Simulation summary

The point defect Ge_Al in InAlS3 (R32) (1 in 6) was studied in PBE (remark: doubtful), where its net spin magnetization integrated over the cell equals 0.224 μB and its highest spin magnetic moment among all atomic sites equals 0.034 μB.